First-principles data

| Crystal | Space group | System | Method | DFT-RPBE total energy minus that of the lower structure reported for this attempt [meV per atom] |
|---|---|---|---|---|
| γ-Si₃N₄ | Fd3̄m | compare: structure | RPBE against the same structure relaxed again | 170 |
| BaRh₂Si₂ (barium rhodium silicide) | I4/mmm | compare: structure | RPBE against the same structure relaxed again | 21 |